| compound | symmetry | method | result |
|---|---|---|---|
| CuScSnS3 | Cmcm | r²SCAN | effective hole mass parallel to b 0.40 m_0; hole effective mass along the a axis 0.58 m_0; hole eff. mass (c direction) 1.6 m_0 |
| Li2S | Pnma | r²SCAN | hole effective mass along the a axis 0.56 m_0; effective hole mass parallel to b 1.3 m_0; hole eff. mass (c direction) 1.9 m_0 |
| C22H18Br2N2O8 | C2/m | r2SCAN+rVV10 | hole eff. mass (c direction) 8.5 m_0; effective hole mass parallel to b 35 m_0 |
| Pt$_{2}$SnO$_{6}$ | C2/m | r2SCAN+rVV10 | effective mass of holes at an angle of 26° to [101] 1.0 m_0; effective hole mass parallel to b 5.4 m_0; effective mass of holes at an angle of 15° to [10$\bar{1}$] 14 m_0 |
| C$_{8}$H$_{24}$Cl$_{2}$N$_{2}$O | C2/c | r2SCAN+rVV10 | effective mass of holes at 13° to the c-axis 38 m_0; effective hole mass parallel to b 41 m_0 |
| As$_{2}$Te$_{2}$S | P$\bar{1}$ | r2SCAN+rVV10 | effective mass of holes at an angle of 9° to [1$\bar{1}$0] 0.39 m_0; effective mass of holes at an angle of 17° to [110] 0.89 m_0; m$_{h}$ at 10° to the (001) plane normal 3.7 m_0 |
| Cs2SrFeBr6 | C2/m | r2SCAN+U+rVV10 | hole effective mass along the a axis 12 m_0; effective hole mass parallel to b 37 m_0; hole eff. mass (c direction) 46 m_0 |
| Ag2MnP2S6 | C2/c | r2SCAN+rVV10 | m$_{h}$ at 2° to the (001) plane normal 2.8 m_0; hole mass 2° off the a-axis 6.6 m_0; effective hole mass parallel to b 14 m_0 |
| Rb$_{2}$Mg$_{2}$HF$_{5}$ | P4/mmm | r²SCAN | hole effective mass m$_{h}$* in the (001) plane 2.0 m_0; hole eff. mass (c direction) 4.7 m_0 |
| Ag$_{2}$MnGeTe$_{4}$ | Pmn2$_{1}$ | r2SCAN+rVV10 | hole effective mass along the a axis 0.28 m_0; hole eff. mass (c direction) 1.8 m_0; effective hole mass parallel to b 2.3 m_0 |
| Fr$_{3}$WF$_{8}$ | I$\bar{4}$2m | r2SCAN+U | hole effective mass m$_{h}$* in the (001) plane 16 m_0 |
| C$_{22}$H$_{22}$N$_{4}$NiO$_{4}$ | P$\bar{1}$ | r2SCAN+rVV10 | effective mass of holes at an angle of 21° to [11$\bar{1}$] 18 m_0; effective mass of holes at an angle of 12° to [111] 19 m_0 |
| Mn2FeSnO6 | P1, #1 | r2SCAN+U | hole effective mass m$_{h}$* at 21° from the (100) normal 1.3 m_0; effective mass of holes at an angle of 8° to [11$\bar{1}$] 5.0 m_0; m$_{h}$* (12° from b) 8.0 m_0 |
| BaGdAgS$_{3}$ | Cmcm | r2SCAN+rVV10 | hole effective mass along the a axis 0.56 m_0; hole eff. mass (c direction) 1.3 m_0; effective hole mass parallel to b 1.4 m_0 |
| KAmO4 | C2/c | r²SCAN | effective hole mass parallel to b 3.0 m_0; hole eff. mass (c direction) 3.6 m_0 |
| C$_{2}$H$_{4}$N$_{12}$ | P2$_{1}$/c | r2SCAN+rVV10 | effective hole mass parallel to b 10 m_0; effective mass of holes at an angle of 11° to [10$\bar{1}$] 26 m_0 |
| Cs2AgF3 | C2/c | r²SCAN | hole eff. mass (c direction) 10 m_0; effective hole mass parallel to b 31 m_0 |
| K$_{4}$Np$_{3}$S$_{8}$ | R$\bar{3}$m | r2SCAN+rVV10 | hole effective mass m$_{h}$* in the (001) plane 7.5 m_0; hole eff. mass (c direction) 39 m_0 |
| Na$_{8}$CeO$_{6}$ | R$\bar{3}$ | r²SCAN | hole effective mass m$_{h}$* in the (001) plane 9.2 m_0; hole eff. mass (c direction) 9.5 m_0 |
| Tl2RuOF5 | I4mm | r²SCAN | hole effective mass m$_{h}$* in the (001) plane 7.5 m_0; hole eff. mass (c direction) 3.2 m_0 |
| GaAl2Te3 | C2/m | r2SCAN+rVV10 | hole mass 3° off the a-axis 0.34 m_0; effective hole mass parallel to b 1.1 m_0; m$_{h}$ at 3° to the (001) plane normal 1.6 m_0 |
| Mn$_{2}$OF$_{3}$ | Pnma | r2SCAN+U | effective hole mass parallel to b 2.8 m_0; hole effective mass along the a axis 29 m_0 |
| Na2TlGaBr4 | P2/m | r2SCAN+rVV10 | effective mass of holes along c* 0.39 m_0; hole effective mass along the a axis 1.9 m_0; effective hole mass parallel to b 1.9 m_0 |
| C$_{11}$H$_{20}$N$_{2}$O$_{4}$ | P$\bar{1}$ | r2SCAN+rVV10 | hole mass 5° off the a-axis 3.2 m_0; hole mass 18° off the (010) normal 8.6 m_0; effective mass of holes along c* 46 m_0 |